Task: estimate the transition-state theory on r2SCAN+rVV10 result for a lone W adatom on two epitaxial Mo monolayers strained to the in-plane lattice of the underlying Ru(0001) (remark: not checked against measurements; the search for paths was incomplete; a lower route may have been missed; the adatom is partly embedded, or the surface buckles under it; the added element's arrangement is assumed; the prefactor is assumed, and may be tenfold off).
Answer: Γ$_{hop}$ per path in the second easiest direction at 25 °C 18000 s⁻¹, Γ$_{hop}$ per path in the second easiest direction at 100 °C 1.2e+06 s⁻¹, Γ$_{hop}$ per path in the second easiest direction at 250 °C 1.5e+08 s⁻¹ and Γ$_{hop}$ per path in the second easiest direction at 400 °C 2.3e+09 s⁻¹

Task: estimate the transition-state theory on RPBE with PBEsol's prefactor result for a single Zn adatom on Rh(110) (remark: the same calculation in r2SCAN+rVV10 missed its lab check on barriers).
Answer: Γ$_{hop}$ per path in the second easiest direction at 25 °C 0.013 s⁻¹, Γ$_{hop}$ per path in the second easiest direction at 100 °C 11 s⁻¹, Γ$_{hop}$ per path in the second easiest direction at 250 °C 22000 s⁻¹ and Γ$_{hop}$ per path in the second easiest direction at 400 °C 1.5e+06 s⁻¹

Q: What does transition-state theory on r2SCAN+rVV10 give for an individual S atom on an uncovered AlN(10-10) substrate (remark: this method missed its lab check on barriers)?
A: The Γ$_{hop}$ per path in the second easiest direction at 25 °C is 3.5e-12 s⁻¹, the Γ$_{hop}$ per path in the second easiest direction at 100 °C is 3.6e-07 s⁻¹, the Γ$_{hop}$ per path in the second easiest direction at 250 °C is 0.18 s⁻¹ and the Γ$_{hop}$ per path in the second easiest direction at 400 °C is 270 s⁻¹.

Q: What does transition-state theory on r2SCAN+rVV10 give for an individual Ge atom on an uncovered InP(110) substrate (remark: this method missed its lab check on barriers; the prefactor is assumed, and may be tenfold off)?
A: The Γ$_{hop}$ per path in the second easiest direction at 25 °C is 6.9 s⁻¹, the Γ$_{hop}$ per path in the second easiest direction at 100 °C is 1500 s⁻¹, the Γ$_{hop}$ per path in the second easiest direction at 250 °C is 690000 s⁻¹ and the Γ$_{hop}$ per path in the second easiest direction at 400 °C is 2.1e+07 s⁻¹.

Task: estimate the transition-state theory on HSE06//r2SCAN+rVV10 with r2SCAN+rVV10's prefactor result for a single Cl adatom on bare GaN(10-10) (remark: the same calculation in r2SCAN+rVV10 missed its lab check on barriers).
Answer: Γ$_{hop}$ per path in the second easiest direction at 25 °C 4.3e-15 s⁻¹, Γ$_{hop}$ per path in the second easiest direction at 100 °C 1.2e-09 s⁻¹, Γ$_{hop}$ per path in the second easiest direction at 250 °C 0.0019 s⁻¹ and Γ$_{hop}$ per path in the second easiest direction at 400 °C 5.3 s⁻¹

Task: estimate the transition-state theory on HSE06//r2SCAN+rVV10 with r2SCAN+rVV10's prefactor result for a single O adatom on bare wurtzite ZnO(10-10) (remark: the same calculation in r2SCAN+rVV10 missed its lab check on barriers; assumes that the spin changes freely along the path).
Answer: Γ$_{hop}$ per path in the second easiest direction at 25 °C 1.4e-05 s⁻¹, Γ$_{hop}$ per path in the second easiest direction at 100 °C 0.072 s⁻¹, Γ$_{hop}$ per path in the second easiest direction at 250 °C 1300 s⁻¹ and Γ$_{hop}$ per path in the second easiest direction at 400 °C 290000 s⁻¹

Task: estimate the transition-state theory on r2SCAN+rVV10 result for a single Ag atom adsorbed on Cu(110) (remark: this method missed its lab check on barriers).
Answer: Γ$_{hop}$ per path in the second easiest direction at 25 °C 4e-06 s⁻¹, Γ$_{hop}$ per path in the second easiest direction at 100 °C 0.015 s⁻¹, Γ$_{hop}$ per path in the second easiest direction at 250 °C 190 s⁻¹ and Γ$_{hop}$ per path in the second easiest direction at 400 °C 34000 s⁻¹

Q: What does transition-state theory on PBEsol give for a lone Na adatom on the dehydroxylated, siloxane-reconstructed α-quartz SiO$_{2}$(0001) surface (remark: the same calculation in r2SCAN+rVV10 missed its lab check on barriers; the search for paths was incomplete; a saddle lies slightly off the traced path; the prefactor is assumed, and may be tenfold off; only a scale, as the barrier is under 3 kT)?
A: The Γ$_{hop}$ per path in the second easiest direction at 400 °C is 9.9e+11 s⁻¹.

Q: What does transition-state theory on HSE06//r2SCAN+rVV10 with r2SCAN+rVV10's prefactor give for an isolated N atom on the clean (101) surface of anatase-phase TiO$_{2}$ (remark: the same calculation in r2SCAN+rVV10 missed its lab check on barriers; it may desorb before it hops)?
A: The Γ$_{hop}$ per path in the second easiest direction at 25 °C is 2.2e-35 s⁻¹, the Γ$_{hop}$ per path in the second easiest direction at 100 °C is 9.9e-26 s⁻¹, the Γ$_{hop}$ per path in the second easiest direction at 250 °C is 1e-14 s⁻¹ and the Γ$_{hop}$ per path in the second easiest direction at 400 °C is 1.3e-08 s⁻¹.

Task: estimate the transition-state theory on HSE06//r2SCAN+rVV10 with r2SCAN+rVV10's prefactor result for an adsorbed Al monomer on clean HfO$_{2}$(-111) (monoclinic phase) (remark: the same calculation in r2SCAN+rVV10 missed its lab check on barriers).
Answer: Γ$_{hop}$ per path in the second easiest direction at 25 °C 2.6e-07 s⁻¹, Γ$_{hop}$ per path in the second easiest direction at 100 °C 0.0023 s⁻¹, Γ$_{hop}$ per path in the second easiest direction at 250 °C 73 s⁻¹ and Γ$_{hop}$ per path in the second easiest direction at 400 °C 23000 s⁻¹

Task: estimate the transition-state theory on r2SCAN+rVV10 result for a single Bi atom adsorbed on W(100) (remark: this method missed its lab check on barriers; the slab's magnetism may be an artefact).
Answer: Γ$_{hop}$ per path in the second easiest direction at 25 °C 5e-09 s⁻¹, Γ$_{hop}$ per path in the second easiest direction at 100 °C 7.2e-05 s⁻¹, Γ$_{hop}$ per path in the second easiest direction at 250 °C 4.0 s⁻¹ and Γ$_{hop}$ per path in the second easiest direction at 400 °C 1700 s⁻¹

Q: What does transition-state theory on PBEsol give for a single Ti atom adsorbed on Ir(110) (remark: the same calculation in r2SCAN+rVV10 missed its lab check on barriers)?
A: The Γ$_{hop}$ per path in the second easiest direction at 25 °C is 1.2e-12 s⁻¹, the Γ$_{hop}$ per path in the second easiest direction at 100 °C is 8.8e-08 s⁻¹, the Γ$_{hop}$ per path in the second easiest direction at 250 °C is 0.032 s⁻¹ and the Γ$_{hop}$ per path in the second easiest direction at 400 °C is 38 s⁻¹.